Computed values

F impurity replacing O at the 180° DW on (010) in the polar o-phase (Pca2_1) of HfO$_2$ (tetragonal mode in phase across the wall, in-register polar layers, +1 charge state, defect position (0.25, 0.25, 0.25) in nonpolar parent cell units, O site of coordination number 4, one defect every 53 Å² of wall, non-crossing wall motion (O within its cation tetrahedron)) was studied in r²SCAN on r²SCAN+rVV10 geometries (remark: not checked against measurements), where its barrier for the same area of wall without the defect equals 0.282 eV. an O vacancy near the interface of amorphous ZrO2 on amorphous Al2O3 (0.9 Å into the amorphous Al2O3 from interface 1, total charge +1, reaction: H in the O vacancy → the vacancy + H on a nearby anion) was studied in HISS (remark: one path at one site in one model; the products have a lower arrangement; not checked against measurements), where its reverse barrier equals 0.71 eV and its reaction energy (final less initial state) equals 2.60 eV. Within HSE06 on r²SCAN geometries, a Ga atom (bonded to 4 O; 3.70 Å from the defect) at interstitial H (charge -1; as H on metal; nearest metals Zn at 1.6 Å, Zn at 1.7 Å, Zn at 2.5 Å, Zn at 2.9 Å and Zn at 3.1 Å) in low-density amorphous InGaZnO$_4$ (5.53 g/cm³) (remark: such values missed their lab check; a learned potential made the glass; usually not the lowest form at this charge; includes a lasting rearrangement of the glass; the sign means little, as η is near 1) is found to have a quadrupole coupling C_Q of ⁷¹Ga of 7.6 MHz. A Bi dopant on a Ti site ($\mathrm{Bi_{Ti}}$) in rutile (titanium(IV) oxide) (growth conditions chosen to minimise the dopant's formation energy, chemical potentials of -1.87 eV (Bi) and -7.76 eV (Ti) referenced to the elements) was studied in r²SCAN with HSE06 band edges (remark: not checked against measurements), where its formation energy with Fermi level at valence band top (charge +1) equals 0.09 eV, its formation energy with Fermi level at valence band top (charge 0) equals 2.11 eV, its formation energy with Fermi level at valence band top (charge -1) equals 3.72 eV and its formation energy with Fermi level in mid gap equals 1.78 eV. dissociative electron attachment to gas-phase MoO$_2$Br$_2$ yielding O⁻ and MoOBr$_2$ was studied in ωB97M-V//ωB97X-D3(BJ) (remark: not checked against measurements; unsure, as CCSD(T) disagrees), where its thermochemical threshold energy at 0 K equals 4.24 eV. HfO$_2$ (polar orthorhombic, No. 29) doped with La and W on 12.5% and 6.25% of the cation sites respectively (zero external stress, random alloy modelled by one Hf$_{26}$La$_4$W$_2$O$_{64}$ SQS) was studied in r²SCAN+rVV10, where its mean Born effective charge of La equals 4.35 e, its mean Born effective charge of Hf equals 5.24 e, its mean Born effective charge of W equals 6.43 e and its mean Born effective charge of O equals -2.60 e. the vapor-phase elimination of atomic Cl from ClNO$_2$ to give NO$_2$ was studied in r²SCAN-D4//ωB97X-D3(BJ) (remark: not checked against measurements), where its bond dissociation energy at 0 K equals 1.58 eV. Within RPBE, a surface Ni vacancy on Al/Ni-terminated NiAl(110) (CsCl structure) (surface reconstruction not considered) (remark: not checked against measurements) is found to have an effective formation energy (against the bulk, stoichiometric crystal at 300 °C) of 0.71 eV. Within RPBE//r²SCAN+rVV10, the reaction SnCl4(g) + H* → SnCl3* + HCl(g) (exchange with a surface group; the two bonds swap partners) at a surface Si atom at a step's edge on H-covered Si(001)-2×1 with unrebonded SB steps (4.73 nm² cell) (remark: not checked against measurements) is found to have an activation barrier (from the adsorbed state) of 2.24 eV, a transition-state energy (relative to the separated reactants) of 2.46 eV, a reverse barrier (from the adsorbed products) of 1.82 eV and an overall barrier (largest rise from any state to a later one, desorption included) of 2.46 eV. Within harmonic transition-state theory on rev-vdW-DF2, the reaction SiIOCH3* → SiOCH3* + I* on Si-terminated NbSi2(10-12) (remark: this method missed its lab check on barriers; the surface itself rearranges) is found to have a log10 of the forward rate constant in s⁻¹ (200 °C) of 12.6, a log10 of the forward rate constant in s⁻¹ (300 °C) of 12.8 and a log10 of the forward rate constant in s⁻¹ (400 °C) of 13.0. Within vdW-DF2, trisilylamine adsorbed on bare θ-TaN(0001), ending in Ta (coverage 1.12 per nm², reacted: split into Si3NH7 (on Ta) and 2 × H (on Ta), 2 Si-H bonds opened) (remark: the same calculation in r2SCAN+rVV10 missed its lab check; the surface is metastable, as it has a lower form; other products may be lower) is found to have a reactive adsorption energy from the gas (negative if exothermic) of -5.97 eV. An O atom (bonded to 2 In and 1 Ga at 1.88 to 2.15 Å) in amorphous In-Ga oxide (In:Ga = 1:1) (defect-free, quenched sample 2) was studied in HSE06 on r²SCAN geometries (remark: such values missed their lab check; a learned potential made the glass), where its quadrupole coupling C_Q of ¹⁷O equals 5.61 MHz. The reaction O-H* + MoOCl4 → O-MoOCl3* + HCl on methylated amorphous SiO$_2$ with 2.8 Si-CH$_3$/nm² and 1.4 OH/nm² (model of SiOCH) (1.45 nm² supercell) was studied in r²SCAN+rVV10 (remark: one patch of a glass that a learned potential made; the slab may have a lower form), where its length of the new Mo-O bond in the product equals 1.86 Å. A Cl atom (bonded to 3 Ru of the surface) of the adsorbed product of the step MoOCl4 → MoOCl3* + Cl* on bare Ru(0001) (coverage 0.99 per nm²) was studied in RPBE ΔSCF on r²SCAN+rVV10 geometries (remark: not checked against measurements; the product may have lower forms), where its core-level Cl 2p3/2 binding-energy shift (relative to Cl bonded to Mo in gaseous MoOCl4, after adding the adsorbate-free surface's work function) equals -1.94 eV. A Ga atom (bonded to 4 O; 3.35 Å from the defect) at interstitial H (charge +1; as a hydroxyl; nearest metals Ga at 2.5 Å, Ga at 2.6 Å, Ga at 2.9 Å, Ga at 3.0 Å and Ga at 3.3 Å) in amorphous Ga$_2$O$_3$ was studied in HSE06 on r²SCAN geometries (remark: such values missed their lab check; a learned potential made the glass), where its quadrupole coupling C_Q of ⁷¹Ga equals -17.0 MHz. Within ωB97X-D3(BJ), gaseous TaF4(OH) (name: tetrafluoro(hydroxo)tantalum) is found to have a Hirshfeld charge on the Ta atom of 1.00 e, a least positive Hirshfeld charge on one F atom of -0.25 e, a most positive Hirshfeld charge on one F atom of -0.21 e and a Hirshfeld charge on the hydroxo ligand of -0.10 e. Mo/Al(110) (single adatom) was studied in transition-state theory on r²SCAN+rVV10 (remark: this method missed its lab check on barriers; the adatom is metastable, as it's lower once it enters or rearranges the surface; the prefactor is assumed, and may be tenfold off; only a scale, as the barrier is under 3 kT), where its rate per path of hopping in the easiest direction (250 °C) equals 2.5e+11 s⁻¹ and its rate per path of hopping in the easiest direction (400 °C) equals 4.8e+11 s⁻¹. Within r²SCAN+rVV10, the reaction Si-C + HF → Si-F + H-C of one molecule with one Si-C bond in hydrogenated a-SiCN containing 39 atom % H (Si$_{36}$N$_{22}$C$_{28}$H$_{54}$ supercell) (one site picked for a low TS, d(Si–C) = 1.87 Å, CN(attacked Si) = 4 C, CN(leaving C) = 1 H + 3 Si, angles to the bond at C = 85°, 104°, 123°) (remark: barely checked against measurements; the glass is a bond-switching model; probably about 0.2 eV too low, to judge by coupled cluster on molecules) is found to have a transition-state energy (relative to the free gas and the empty glass) of 0.51 eV and an activation barrier (from the molecule's lowest state beside the bond) of 1.12 eV. Within rev-vdW-DF2//r²SCAN+rVV10, the reaction Ni* + NbCl5(g) → [1 Nb in Ni's place, with 3 Cl adsorbed]* + NiCl2(g) at a top Ni atom (originally bonded to 5 O) on clean NiO(100) surface (1.38 nm² surface cell) (remark: not checked against measurements) is found to have a reaction energy of the conversion of -2.30 eV. interstitial H near the interface of SiO2 on Si0.75Ge0.25(001) strained to Si (0.9 Å into the Si0.75Ge0.25 from interface 2, bonded to 2 Si at charge +1, bonded to 1 Si at charge -1) was studied in hybrid DFT (HSE06) (remark: one site in one model), where its net spin moment (charge state 0) equals 1 μB, its length of the H atom's shortest bond, to Si (charge state 0) equals 1.54 Å, its intrinsic atomic orbital (IAO) charge of the H atom (charge state 0) equals -0.18 e and its largest Hirshfeld spin of one atom, on Si (charge state 0) equals 0.32 μB. Within HSE06 ΔSCF on r²SCAN geometries, B on Ge's site in zinc-blende SiGe [F-43m] (an ordered alloy, charge -1, atom: Si with 1 B at 2.09 Å and 3 Ge at 2.44 Å, 2.1 Å from the defect) (remark: such values missed their lab check; one k-point can split like atoms by about 0.3 eV; the frozen core may make Si's shifts 10 to 20% too large) is found to have a core-level Si 2p binding-energy shift (relative to the perfect crystal) of -0.26 eV. Within r²SCAN-D4/SMD//B3LYP-D4, the aqueous cleavage of the Si-O bond of Si(OSiH3)2F-OSiH3 (a cluster model of SiO2) by F⁻ (3 further explicit waters, etchant at 1 mol/L, associative path) (remark: this method missed its lab check) is found to have a Gibbs energy barrier at 25 °C (largest rise from the reactants or any minimum reached first) of 59.1 kJ/mol and a log10 of the Eyring rate per bond in s⁻¹ (25 °C, 1 mol/L of etchant) of 2.4. the gas-phase reaction Ru(dmbd)(CO)3 → Ru(dmbd)(CO)2 + CO (dmbd: 2,3-dimethylbutadiene) was studied in ωB97M(2)//PBE0-D3(BJ) (remark: this method missed its lab check), where its bond dissociation enthalpy at 298 K equals 178.0 kJ/mol. Within DFT-PBEsol, Hf$_{0.5}$Zr$_{0.5}$O$_2$:Mg (Pca2₁, 3.12% cation-site substitution, 1.56% of O sites vacant for charge balance) ((001) layer strained biaxially by 0%, random alloy modelled by a single Zr$_{16}$Hf$_{15}$MgO$_{63}$ SQS, no domain walls, long axis as 1 and polarization direction as 3, fluorite taken as the nonpolar reference) (remark: not checked against measurements) is found to have a piezoelectric constant d33,f of a clamped film (along its normal) of -3.40 pm/V. Within PBE0-D3(BJ)//ωB97X-D3(BJ), the gas-phase dissociation InMeF → InF + CH3 (remark: not checked against measurements) is found to have a bond dissociation energy at 0 K of 0.54 eV. the gas-phase dissociation Se(iPr)Cl → Se(iPr) + Cl was studied in CCSD(T)//ωB97X-D3(BJ) (remark: not checked against measurements), where its bond dissociation energy at 0 K equals 2.67 eV. Within DFT (r2SCAN), an O atom (bonded to 2 In and 1 Zn; 3.87 Å from the defect) at an O vacancy holding one H (charge -1; as H on metal; the missing O was bonded to 1 In, 1 Ga and 1 Zn; nearest metals In at 1.7 Å, In at 2.0 Å, In at 2.3 Å, Zn at 2.3 Å and Zn at 3.7 Å) in non-crystalline In–Ga–Zn oxide with [In]:[Ga]:[Zn] = 5:1:6 (remark: not checked against measurements; a learned potential made the glass; the structure isn't a minimum in HSE06; metals trap two of the electrons, and in HSE06 such forms are almost never as stable as charge +1; without the cell's charged background, about 0.2 eV higher per unit of positive charge; with the core hole its sign may differ) is found to have an initial-state O 1s binding-energy shift (relative to its element's mean in the defect-free film) of -0.65 eV and an initial-state O 1s binding-energy shift (relative to the same atom without the defect) of -0.10 eV. (O$_2$)_S defect in isolated 1L 1T-PtS$_2$ was studied in rev-vdW-DF2 (remark: a lower bound, as the guest's own compounds aren't counted; not checked against measurements), where its formation energy when neutral (Pt-rich, with O from O2 gas) equals -1.48 eV and its formation energy when neutral (S-rich, with O from O2 gas) equals -0.99 eV. Within r²SCAN+rVV10, one V atom on free-standing graphene with a N-substituted C monovacancy (3 N atoms replacing the rim atoms) (remark: this method missed its lab check) is found to have a binding energy (at its deepest site, against the free atom, positive if bound) of 6.05 eV, an energy relative to the free atom (at the transition state for passing through) of -3.35 eV, an energy relative to bulk V (at its deepest site) of -1.14 eV, an energy relative to bulk V (at the transition state for passing through) of 1.56 eV, an energy relative to an adatom on the pristine sheet (at its deepest site) of -4.97 eV and an energy relative to an adatom on the pristine sheet (at the transition state for passing through) of -2.27 eV. Within transition-state theory on HSE06-D3(BJ)//r²SCAN+rVV10, the reaction O-H* + MoCl5 → O-MoCl4* + HCl at a full inhibitor layer of butylphosphonic acid (bound by BuPO3H2 + OH* → PC4H10O3* + H2O; 1.4 per nm²), less one molecule per cell, on amorphous WO3 with 4.1 OH per nm² (a model of tungsten's native oxide) (1.46 nm² cell, gas at 10 Pa) (remark: not checked against measurements; one patch of a glass that a learned potential made; with estimated vibrations) is found to have a log10 of the rate constant of the reaction from the adsorbed state in s⁻¹ (400 °C) of 6.7. Within PBEsol on HSE06 geometries, a Ga dopant on a Sn site ($\mathrm{Ga_{Sn}}$) in tetragonal rutile tin(IV) oxide (charge 0, spin 1/2, about C2v symmetry, nucleus: Ga with 6 O at 1.90 to 2.20 Å, part of the defect, 2.2 Å from the atom with the most spin) is found to have a quadrupole coupling eQVzz/h of ⁶⁹Ga of -7.91 MHz and a net spin on the atom (in its Voronoi cell) of -0.006 electrons. an isolated Pt⁰–Hg⁰ atom pair (lowest electronic state found, unrestricted calculation) was studied in scalar-relativistic r²SCAN, where its net number of unpaired spins (1.3 Å apart) equals 0.00, its net number of unpaired spins (1.4 Å apart) equals 0.00, its net number of unpaired spins (1.5 Å apart) equals 0.00, its net number of unpaired spins (1.6 Å apart) equals 0.00, its net number of unpaired spins (1.8 Å apart) equals 0.00 and its net number of unpaired spins (2 Å apart) equals 0.00.